First-principles data

LDA gives the SnGe2O6(001) surface [#15] (5.3 Å film) an ionization potential of 7.38 eV.
HSE06@PBE predicts that AlGa2As3 [#36] has a calculated smallest direct gap of 1.723 eV.
MACE-MPA-0 (machine-learned potential) predicts that a neutral Cl vacancy (V_Cl) in Mg2CdPI2Cl [#123] (28-atom cell, from the pure elements) has a formation energy of 2.65 eV.
r2SCAN+rVV10 predicts that ordered PbHf0.5Ti0.5O3 [#107] has a calculated widest gap near the Fermi level of 2.635 eV and a calculated gap between filled and empty levels of 2.635 eV.